First-principles data

Compound; Space group; System; Method; Remark; Result
MgPt2In; -; thin film exposing the (100) face, about 8 Å thick ({110} on the underlying tetragonal axes), with Cd for the outermost In; DFT-r2SCAN; -; workfunction 4.24 eV
tetragonal Ba2Ag4Sn3Bi; P-4m2; -; DFT-HSE06; -; D(E) averaged from about 0.4 eV below to about 0.4 eV above E_F 0.403 states/eV per atom
Zr3Se; -; thin film exposing the (110) face, about 8 Å thick, with Sn for the outermost Zr; DFT-HSE06; -; computed band gap E_g 0.00 eV
NiC4N2H8O4; C2/m; sheet, 2 layers; DFT-PBEsol; -; magnetic moment 0.11 μB/atom
trigonal ScHf2N3; P-3m1; (11-20) facet, 9.5 Å film; DFT-r2SCAN; -; "mean NN distance 2.178 Å; film thickness (nucleus to nucleus) 7.939 Å; smallest interatomic separation 2.090 Å"
trigonal LiZrMn2Se6; P-3m1; neutral Se vacancy (next to 3 Mn), 30-atom cell, from the pure elements; DFT-r2SCAN; doubtful: it includes the strain energy of another functional's geometry; formation energy 0.93 eV
orthorhombic TiMnO4; Cccm; -; DFT-r2SCAN; -; "computed largest eigenvalue gap in the neighborhood of the Fermi level 1.594 eV; computed E_LUMO − E_HOMO 1.594 eV"
tetragonal Ti2IrSi2; P4/mbm; -; DFT-PBEsol; -; "c33 271.5 GPa; c44 126.6 GPa; polycrystalline Poisson's ratio ν (Hill average) 0.237; longitudinal acoustic velocity (polycrystalline average) 6.741 km/s; polycrystalline transverse sound velocity 3.958 km/s; Debye temperature derived from elastic moduli 537.3 K"